Simulation summary

Crystal; Symmetry; System; Theory; V/N [Å³ per atom]
Pb3CdSe4; Amm2; at 1 GPa; GFN1-xTB (tight binding); 25
Pt5CuP; P4/mmm; -; GGA-PBEsol; 15
Mg2Cu3ZnO6; Pm; -; r2SCAN+rVV10; 10
FeCoSi; Pnma; -; GGA-PBEsol; 10